[HSE] monoclinic Li2NiO3 (C2/m, monoclinic), palladium substituting for nickel (Pd(Ni)), 1 out of 12: calculated largest energy gap near the Fermi level = 2.876 eV, calculated E_gap (HOMO-LUMO) = 2.876 eV
[GGA-PBEsol] MgSbTe2Br (C2/m): enthalpy of formation = -0.65 eV/atom
[HSE] hexagonal Ca2MgRh3 (P6_3/mmc, hexagonal), (10-10) face, 4.7 Å thick film: calculated band gap = 0.00 eV
[HSE] monoclinic ordered CdS0.4Se0.6 (Cm, monoclinic), aluminum substituting for cadmium (Al(Cd)) (site 4 of 5), 1 out of 15: calculated largest energy gap near the Fermi level = 1.206 eV, calculated E_gap (HOMO-LUMO) = 0.000 eV
[r²SCAN] rhombohedral Cs3Ag3P2 (R-3m, rhombohedral), neutral hydrogen interstitial (H(i)), 32-atom supercell, referenced to the pure elements (remark: doubtful): defect formation enthalpy ΔHf = 1.21 eV
[r²SCAN] rhombohedral Ta6Mo (R-3m, rhombohedral), niobium substituting for tantalum (Nb(Ta)) (next to 3 Mo and 11 Ta), 1 out of 24: cell length a = 4.651 Å, cell parameter along the c axis = 19.79 Å, avg. dopant–NN distance (14 neighbors) = 3.032 Å, lattice volume change on a per-atom basis = -0.005 %
[PET-MAD-S 1.6 (machine-learned potential)] tetragonal BaMg4Ge3 (P4/mmm, tetragonal), neutral antisite magnesium on the germanium sublattice (Mg(Ge)) (8-fold site), 32-atom supercell, referenced to the pure elements: defect formation enthalpy ΔHf = 2.72 eV
[HSE] KTlSe3 (Cmc21), (110) surface, 18.0 Å film: calculated band gap = 1.42 eV
[MS0] rhombohedral Mg2Co3CuO8 (R3m, rhombohedral), neutral antisite copper on the magnesium sublattice (Cu(Mg)) (6-fold site), 28-atom supercell: M_tot per cell = 5 Bohr magnetons, maximum local spin moment = 0.954 Bohr magnetons
[HSE] monoclinic In3Ga4P6As (Cm, monoclinic), neutral interstitial indium (In(i)), 28-atom supercell: calculated largest energy gap near the Fermi level = 1.161 eV, calculated E_gap (HOMO-LUMO) = 0.000 eV
[GGA-PBEsol] Sr2RuGaN (P4/mmm), neutral N vacancy, 30-atom cell: near-Fermi-level density of states (DOS, window half-width ≈ 0.4 eV) = 0.584 states/eV per atom
[HSEsol] tetragonal HfNi2B2 (I4/mmm, tetragonal), (100) face, 8.5 Å thick film (remark: doubtful: it includes the strain energy of another functional's geometry): surface energy per unit area = 3.48 J/m2
[PET-OMat-S (machine-learned potential)] tetragonal RuNi8 (I4/mmm, tetragonal) (remark: without LO-TO splitting): highest phonon wavenumber at q = 0 (without LO–TO splitting) = 266 cm-1
[r²SCAN] orthorhombic Ag2Te3 (Immm, orthorhombic), (010) face, 4.3 Å thick film: E_vac − EF = 4.09 eV
[GGA-PBEsol] monoclinic Ta5Zn (P2/m, monoclinic): volume per atom = 17.0 A^3/atom
[rVV10] MnPSe4 (C2/m), Cl substituting for Se (next to 1 Mn and 2 P), 1 in 24: cell length a = 12.03 Å, lattice constant b = 3.568 Å, cell parameter along the c axis = 6.243 Å, avg. dopant–NN distance (3 neighbors) = 2.707 Å, lattice volume change on a per-atom basis = 0.841 %
[LDA] hexagonal Ti2TaCu6 (P6/mmm, hexagonal) (remark: doubtful: it includes the strain energy of another functional's geometry): enthalpy of formation = -0.06 eV/atom
[TM] tetragonal CaMg4Au2 (P4_2/mnm, tetragonal): near-Fermi-level density of states (DOS, window half-width ≈ 0.4 eV) = 0.403 states/eV per atom
[rVV10] Pb2CdO2I2 (C2/m), sheet, 1 layer: energy of cleavage = 0.43 J/m2
[r²SCAN] tetragonal NbIr (P4/mmm, tetragonal): near-Fermi-level density of states (DOS, window half-width ≈ 0.4 eV) = 0.809 states/eV per atom
[r²SCAN] orthorhombic Ga5As3Se3 (Pmm2, orthorhombic), mercury substituting for gallium (Hg(Ga)) (next to 3 As and 1 Se), 1 out of 30: cell length a = 3.941 Å, lattice constant b = 11.87 Å, cell parameter along the c axis = 5.689 Å, avg. dopant–NN distance (4 neighbors) = 2.595 Å, lattice volume change on a per-atom basis = 0.550 %
[HSE] orthorhombic Al3Ga3As2Sb4 (C222, orthorhombic): enthalpy of formation = 0.02 eV/atom
[PET-OMat-S (machine-learned potential)] tetragonal Fe2NiGa (P4/mmm, tetragonal): compression modulus = 143 GPa
[r²SCAN] Ba2F5 (Ibam), S substituting for F (site 2 of 3), 1 in 20: avg. dopant–NN distance (2 neighbors) = 1.677 Å, lattice volume change on a per-atom basis = 16.80 %